Calculated properties

According to HSE06, O in an interstitial position neighboring F substituting for C (O_i–F_C) in 4H-SiC (remark: shallow levels aren't counted) has a maximum stable defect charge q of 1 e and a lowest stable charge state q_min of 0 e.